DFT results

substrate-free ZrO₂ film with a thickness of 6 cation layers, cut parallel to the (001) plane of the polar Pca21 crystal, polar axis [001], (1×2) surface cell of 53 Å² with 1 × (OH⁻ adsorbed on the P+ surface, H⁺ on the P− surface) / one-shot HSE06 on r2SCAN+rVV10 orbitals and geometries (remark: not checked against measurements; includes the effect of the field from its faces' net charge; rough, as the bare film leaves this phase) / H₂O adsorption energy per pair of charges placed on the faces, relative to the clean slab (negative if exothermic): 0.416 eV
rhombohedral YOF (R-3m), interstitial Ni / DD-RSH-CAM (remark: a lower state may be missing; less sure for a partly filled d or f shell; the carriers may be the host's own; a charge may not be stable; the host's gap may be too wide; this method missed its lab check) / transition level ε(4+/2+) measured from the VBM: 1.29 eV / transition level ε(4+/2+) measured down from the CBM: 7.23 eV
interstitial H in amorphous Ga-Zn-O with an Ga/Zn atomic ratio of 2/1, mean across sites / DD-PBE0 + transition-state theory with r2SCAN prefactors (remark: a learned potential made the glass; not checked against measurements) / common logarithm of the jump frequency in s⁻¹, lowest-barrier step from H on a metal to a hydroxyl group, charge -1, 250 °C: -2.0
(101)-oriented alpha-cristobalite SiO₂ with 4.9 Q3 Si-OH surface sites per nm², band of the umbrella of CH3 bonded to O (one mode per cell) at the reacting site after the step O-H* + Hf(MeCp)2Me(OMe) → O-Hf(MeCp)Me(OMe)* + MeCpH, cell area 1.6 nm² / DFT-PBEsol (remark: not checked against measurements; the product may have lower forms; rough, from few k-points) / per-cell infrared absorption intensity summed over x and y in the surface plane: 1.8 km/mol